Calculated properties

Calculations on the aqueous cleavage of the B-O bond of B(OH)2-OSi(OH)3 (a cluster model of borosilicate glass) by water (4 further explicit waters, in pure water, associative path) with PBE0-D3(BJ)/SMD//B3LYP-D4 (remark: this method missed its lab check) yield an overall free-energy barrier ΔG‡ (25 °C, largest climb from the reactants or any earlier minimum) of 49.5 kJ/mol and a log10 of the per-bond transition state theory rate in s⁻¹ at 25 °C in pure H2O of 4.1.

With PBEsol, we obtain for a periodic anatase TiO2/ZrO2 (100) heterostructure (2 and 2 cation planes in turn, stress-free, space group P2/c, the ideal anatase cell's axes) (remark: not checked against measurements) a unit cell parameter a of 3.850 Å, a b-axis length of 3.936 Å, a cell length c of 10.183 Å, a V per formula unit of 38.57 Å3 and a largest deviation of α, β or γ from 90° of 1.2 °.

Calculations on the reactant complex of the gas-phase ligand exchange HfH3Cl + BH3 → HfH4 + BH2Cl (singlet) with ωB97X-D3(BJ) yield a Mayer bond order for the additional inter-reactant H-B bond of 0.67 and a net Hirshfeld charge on the first reactant moiety of 0.13 e.

With r²SCAN, we obtain for Si (Fd-3m) with Zn on 1.56% of the Si sites (7.7×10²⁰ cm⁻³) (periodic array of neutral dopants, at the undoped r2SCAN lattice, no spin-orbit coupling) (remark: not checked against measurements) a Fermi energy measured down from the top of the valence band in the dopant-free host with as many holes and a uniform neutralizing background of 0.394 eV.

Calculations on a Ca–F defect pair (Ca_Y–F_O) in cubic Y2O3 (#206) (charge +1, spin 1/2, on the Y site with 6 O at a mean 2.28 Å, about C1 symmetry) with PBEsol on HSE06 geometries yield a summed spin population Σρ(Ca) of 0.00 electrons, a summed spin population Σρ(F) of 0.00 electrons, a summed spin population Σρ(O) of 1.02 electrons and a summed spin population Σρ(Y) of -0.02 electrons.

With LAK on r2SCAN geometries, we obtain for a Zn atom (bonded to 4 O; 3.95 Å from the defect) at an O vacancy holding two H (charge +2; as one H on metal and a hydroxyl; the missing O was bonded to 2 In and 2 Zn; nearest metals Zn at 2.2 Å, In at 2.2 Å, Zn at 2.3 Å, In at 2.6 Å and In at 2.9 Å) in amorphous In-Zn-O with In:Zn = 2:1 (remark: such values missed their lab check; a learned potential made the glass; includes a lasting rearrangement of the glass) a ⁶⁷Zn quadrupolar coupling constant C_Q of 19.3 MHz.

With r²SCAN, we obtain for Cu at the La position in hexagonal La2O3 (net spin 2 μB at charge +2 and 1 μB at charge +1) (remark: it has rearranged away from the named sites; the same atoms are lower as another defect; one charge would lose its carrier to a band; the host also self-traps holes; from an extrapolated curve; such barriers missed their lab check, and real ones can be far lower) a classical activation energy for hole capture at charge +1, from the CC diagram of 0.15 eV and a nonradiative hole capture barrier in the Marcus approximation, charge state +1 before capture of 0.15 eV.

With ωB97M-V/SMD//B3LYP-D4, we obtain for the aqueous cleavage of the Si-H bond of SiH(SiH3)2-H (a cluster model of silicon) by HF2⁻ (1 further explicit water, etchant at 1 mol/L, associative path) (remark: this method missed its lab check; no saddle was found, so a constrained structure stands in for it; with so few waters the separated reactants lie too high, so the etchant seems too reactive) an E_el(TS2, Si–H breaking and H transfer) − E_el(separated reactants) of 41.7 kJ/mol.

With harmonic transition-state theory on r2SCAN+rVV10//rev-vdW-DF2, we obtain for the reaction SiH3Cl* → SiH2Cl* + H* on Si-terminated MnP-type RhSi(011) (axes b < a < c) precovered with 10.1 F per nm² (1.58 nm² cell) (remark: the same calculation in rev-vdW-DF2 missed its lab check on clean surfaces' barriers; the surface itself rearranges; the layer rearranges into a lower form than its reference; an adsorbed state may be short-lived; the layer has a lower arrangement that the search missed; the saddle has no imaginary mode on a rigid slab; counts from the reactant's rearranged layer; may include a further rebuilding of the surface; the saddle is mainly another motion than the bond's breaking) a 200 °C forward rate constant, log10(k/s⁻¹) of 11.1, a 300 °C forward rate constant, log10(k/s⁻¹) of 11.2 and a 400 °C forward rate constant, log10(k/s⁻¹) of 11.3.

Calculations on a F–N defect pair (F_O–N_O) in tetragonal rutile SnO2 (charge +1, spin 1/2, about C2v symmetry, nucleus: O with 3 Sn at 2.01 to 2.06 Å, 3.27 Å from the atom with the most spin, mean of 2 alike) with HSE06 yield a smallest-magnitude principal value of the ¹⁷O hyperfine tensor of 1.18 MHz, a principal component of A(¹⁷O) with the second-largest magnitude of 1.28 MHz, a largest-magnitude principal value of the ¹⁷O hyperfine tensor of 1.85 MHz and a core correction A_1c to the ¹⁷O Fermi-contact hyperfine coupling of -0.33 MHz.

With binary-encounter-Bethe (BEB) theory on G0W0 levels//ωB97X-D3(BJ), we obtain for gaseous Ti(NH3) (name: amminetitanium) (remark: not checked against measurements) a maximum total electron-impact ionization cross section of 10.2 Å² and an incident electron energy at maximum ionization cross section of 50 eV.

With r2SCAN with HSE06 band edges, we obtain for Ta at the Al position in InAlP2 (#115) (remark: spin-orbit coupling matters here, and is left out; less sure for a partly filled d or f shell) a charge-state transition level (2+/1+) referenced to the VBM of 0.59 eV, a charge-state transition level (2+/1+) under the CBM of 1.67 eV, a charge-state transition level (1+/0) referenced to the VBM of 1.14 eV and a charge-state transition level (1+/0) under the CBM of 1.13 eV.

Calculations on an O atom (bonded to 2 In, 1 Ga and 1 Zn; to 2 In and 1 Ga without the defect; 3.72 Å from the defect) at interstitial H (charge +1; as a hydroxyl; nearest metals Zn at 2.3 Å, Zn at 2.4 Å, Zn at 2.5 Å, Ga at 2.6 Å and In at 2.9 Å) in amorphous phase of InGaZnO4 (3 K/ps quench) with HSE06 on r2SCAN geometries (remark: such values missed their lab check; a learned potential made the glass; includes a lasting rearrangement of the glass) yield a ¹⁷O quadrupole coupling C_Q (eQV_zz/h) of -1.66 MHz.

Calculations on a Cu–Li defect pair (Cu_Zn–Li_i) in wurtzite ZnO (#186) (charge +1, spin 1/2, about C1 symmetry, nucleus: Zn with 4 O at 1.90 to 2.03 Å and 1 Li at 2.42 Å, 3.49 Å from the atom with the most spin) with DD-PBE0 on HSE06 geometries (remark: the isotropic part lacks core polarization) yield a ⁶⁷Zn Fermi contact parameter a of -2.16 MHz and a ⁶⁷Zn anisotropic hyperfine constant b (A∥ = a + 2b) of -0.16 MHz.

Calculations on the reaction Ru(CH2CHCHCH2)(PhEt)* → Ru(CH2CHCHCH2)* + PhEt* on Ru(10-15) precovered with 5.9 NH per nm² (1.69 nm² cell, PhEt: ethylbenzene) with optB88-vdW//rev-vdW-DF2 (remark: the same calculation in rev-vdW-DF2 missed its lab check on clean surfaces' barriers; the barrier may be far too high, as the path may not begin at the reactant's lowest pose; the layer rearranges into a higher form than its reference, and a lower one may exist; the search may have missed a lower arrangement of the layer) yield a transition-state energy relative to the gas-phase reactant of -2.17 eV.

With HSE06-D3(BJ)//r2SCAN+rVV10, we obtain for the etch step Cl2(g) → Cl (on a further Ge) + Cl (on a further Ge), with the surface's Ge-Ge and Ge-Ge parted, and Ge-H formed (the first reaction of Cl2 near the Ge-Ge back bond of (*Ge)2GeCl2; once the site has reacted with 1 HCl) on Ge(111), with one H on each top Ge atom (1.25 nm² cell) (remark: its k-points omit Γ, so the gap may be too wide) a computed pre-reaction bandgap of the thin slab with surface states of 1.87 eV, a position of the slab's highest filled level prior to reaction, with the vacuum level set to zero of -5.40 eV, an energy of the lowest unoccupied state of the initial slab, referenced to vacuum of -3.53 eV and a computed E_g of the thin slab with adsorbed products, surface states included of 1.18 eV.

Calculations on the ligand transfer F* + AlH(CH3)2 → H* + AlF(CH3)2, which hands H to a top In atom (originally bonded to 3 O and 3 F) on F-covered bixbyite In2O3(111) with 3.4 F atoms per nm² (1.78 nm² cell) with r2SCAN+rVV10 (remark: this method missed its lab check on barriers; a higher saddle may lie on the way; a lower path may exist; the barrier may be largely the molecule's release from another site) yield a transition-state energy vs. reactants at infinite separation of -1.23 eV and a reverse barrier height referenced to the adsorbed products of 0.51 eV.

With r2SCAN+rVV10//rev-vdW-DF2, we obtain for Si2H6(a) → SiH3SiH2(a) + H(a) on the Mo(321) surface with a preadsorbed fluorine density of 10.8 atoms/nm² (1.11 nm² cell) (remark: the same calculation in rev-vdW-DF2 missed its lab check on clean surfaces' barriers; an adsorbate has partly split; an adsorbed state may be short-lived; it may split as it lands; the saddle is mainly another motion than the bond's breaking; the top lies below the separated reactants or products) an activation barrier relative to the adsorbed reactant of 0.08 eV.

Calculations on the reaction O-Al(iBu)2* + H → O-Al(iBu)* + isobutane (ligand's removal by a hydrogen atom; following O-H* + Al(iBu)3 → O-Al(iBu)2* + isobutane; the grafted Al is bonded to one O and one OH of the surface) on α-cristobalite SiO2(101) with 4.9 single silanols per nm² (1.63 nm² cell) with RPBE//r2SCAN+rVV10 (remark: not checked against measurements) yield an energy of the separated products relative to the separated reactants of -1.58 eV, a ΔE_rxn from separated reactants to products still adsorbed on the surface of -1.39 eV and a desorption energy E_des of the gaseous product of -0.19 eV.

Calculations on one adsorbed zinc atom at a step with a triangular microfacet (B type) on the (111) surface of gold with transition-state theory on r2SCAN+rVV10 (remark: this method missed its lab check on barriers; the prefactor is assumed, and may be tenfold off; only a scale, as the barrier is under 3 kT) yield an exchange rate per path for step descent at 250 °C of 1.8e+11 s⁻¹ and an exchange rate per path for step descent at 400 °C of 3e+11 s⁻¹.

With r2SCAN ΔSCF on r2SCAN+rVV10 geometries, we obtain for an O atom (bonded to S) of intact adsorbed MeSO3H on bare Co(0001) (coverage 1.19 per nm²) (remark: not checked against measurements; at best metastable, as a reacted form is lower) a core-level O 1s binding-energy shift (relative to O bonded to S in gaseous MeSO3H, after adding the adsorbate-free surface's work function) of -1.20 eV, an initial-state part of the O 1s shift (relative to O bonded to S in gaseous MeSO3H, after adding the adsorbate-free surface's work function) of 0.65 eV and a final-state (screening) part of the O 1s shift (relative to O bonded to S in gaseous MeSO3H, after adding the adsorbate-free surface's work function) of -1.85 eV.

With r²SCAN, we obtain for the recoil ejection of HfCl2 from the surface of amorphous HfO2 initially with 6.7 OH per nm², after 3.3 per nm² of the OH were replaced with Cl (kick along the outward normal to the group HfCl2 as a whole with ligands that it shared with its neighbours, which has 5 Hf-O and 2 Cl-Hf bonds to the surface and whose Hf lies 3.39 Å below the highest atom, 1.19 nm² cell at 0 K) (remark: a learned potential made the glass) an average Hf-O bond length to the surface before the kick of 2.10 Å, an average Cl-Hf bond length to the surface before the kick of 2.58 Å, a ⟨d(Hf-Cl)⟩ within the group before the kick of 2.78 Å, a net Bader charge on the group before the kick of 1.18 e, a QTAIM charge of the kicked Hf atom prior to the kick of 2.58 e and an average Bader charge on the bonded Hf neighbours prior to recoil of 2.58 e.

Calculations on a Ga atom (with a share of the trapped electrons; neighbours O at 1.86, 1.91 and 2.00 Å; nearest metal In at 2.85 Å; 3.43 Å from the defect) at an O vacancy holding one H (charge -1; as H on metal; the missing O was bonded to 2 In and 2 Ga; nearest metals Ga at 1.8 Å, In at 2.3 Å, In at 2.6 Å, Ga at 3.4 Å and Ga at 3.5 Å) in amorphous In-Ga-O with In:Ga = 3:1 with LAK ΔSCF on r2SCAN geometries (remark: not checked against measurements; a learned potential made the glass; the structure isn't a minimum in HSE06; it may ionize in a larger cell; metals trap two of the electrons, and in HSE06 such forms are almost never as stable as charge +1; includes a lasting rearrangement of the glass; without the cell's charged background, about 0.2 eV higher per unit of positive charge) yield a Ga 2p chemical shift in binding energy, referenced to the average of all Ga sites in the defect-free film of -0.87 eV.

With ωB97M-V/SMD//B3LYP-D4, we obtain for the Si-Si bond of SiF2-Si on an edge of an H-terminated ten-atom silicon cluster (a (100) surface model), oxidized by H2O2 in the presence of HCl in water (3 further explicit waters, etchant at 1 mol/L, its parts already together, multistep oxidation) (remark: this method missed its lab check; in ωB97M-V/SMD it lies below a neighboring minimum, so is no barrier from that side) a Gibbs free energy of the first transition state (Si-O bond formation and H transfer) relative to the separated reactants at 25 °C of 52.3 kJ/mol.

Calculations on the etch step *Ga + *OH + HCl(g) + H2O(g) → *Ga-Cl + H2O(g) + H2O(g) (HCl turning OH into H2O, with H2O as the proton's relay) on GaAs(110):OH,H (one OH per top Ga, one H per top As) (1.35 nm² cell) with ωB97M-V//r2SCAN+rVV10 (remark: not checked against measurements; a higher saddle may lie on the way; a lower path may exist; the saddle covers only a later part of the step; the saddle covers only part of the step; the saddle may be that of another motion; the surface is metastable, as it has a lower form) yield a reverse barrier height referenced to the adsorbed products of 0.72 eV.

With DD-PBE0 on HSE06 geometries, we obtain for a C–N defect pair (C_Si–N_C) in 4H-SiC (4H polytype, charge 0, spin 1/2, on the hexagonal site of C and the quasi-cubic site of Si, about Cs symmetry, nucleus: N with 3 Si at 1.77 Å, part of the defect, 2.76 Å from the atom with the most spin) an isotropic ¹⁴N hfcc of 8.87 MHz, a dipolar hyperfine coupling T of ¹⁴N (A∥ = A_iso + 2T) of 1.06 MHz, a C_Q(¹⁴N) of -2.41 MHz and an integrated spin magnetization in the atom's Voronoi volume of 0.022 electrons.

Calculations on Rh dissolved in TiN (#225) (rich limits set by the pure elements or spontaneous vacancies, ignoring other compounds) with PBEsol on r2SCAN geometries (remark: not checked against measurements) yield an equilibrium activation energy for diffusion by the interstitial mechanism, relative to its most stable site (Ti-rich limit) of 5.85 eV and an equilibrium activation energy for diffusion by the interstitial mechanism, relative to its most stable site (N-rich limit) of 7.64 eV.

Calculations on Se at the P position in zinc-blende InP (#216) (charge +1, atom: In with 3 P at 2.53 Å and 1 Se at 2.72 Å, 2.7 Å from the defect) with PBEsol ΔSCF on r2SCAN geometries (remark: such values missed their lab check, which had only other elements; one k-point can split like atoms by about 0.3 eV) yield an In 3d BE shift vs. pristine crystal of 0.48 eV.

With r²SCAN, we obtain for an In atom (bonded to 5 O and 2 H; to 6 O without the defect; 1.94 Å from the defect) at an O vacancy holding two H (charge 0; as two H on metals; the missing O was bonded to 3 In and 1 Zn; nearest metals In at 2.1 Å, In at 2.1 Å, Zn at 2.3 Å, In at 2.5 Å and Zn at 2.9 Å) in a-InGaZnO (In:Ga:Zn = 3:1:1) (remark: not checked against measurements; a learned potential made the glass; with the core hole its sign may differ) an In 1s XPS binding energy shift (initial-state approximation) referenced to the mean of all In sites in the defect-free film of 0.35 eV and an initial-state In 1s core-level binding energy shift relative to the same atom in the defect-free structure of 0.30 eV.

With PBEsol, we obtain for diffusion of the pair of substitutional Co and a vacancy on Al sites in bulk Al3Sc (remark: the same calculation in r2SCAN missed its lab check) a barrier to migration of 1.49 eV.

With PBEsol on r2SCAN+rVV10 geometries, we obtain for a freestanding Hf0.5Zr0.5O2 membrane with (101) faces and 6 cation layers, derived from the tetragonal P42/nmc polymorph (indexed on a 3.6 × 3.6 × 5.2 Å cell, Hf and Zr in alternate planes, with 2 H2O taken up on each face, doped with 1 La for Hf and 1 interstitial H per 45 Å² cell, dopants in the middle layers) (remark: not checked against measurements) an energy of solution of hexagonal La2O3 with uptake of H2O and formation of monoclinic HfO2 of 0.063 eV per La.

With r²SCAN, we obtain for an extra Co atom in amorphous SiOₓ with x = 1.5 (charge -1, mean over cells' lowest sites) (remark: the glass is a bond-switching model) a net magnetic moment (spin) of 0.0 μ_B.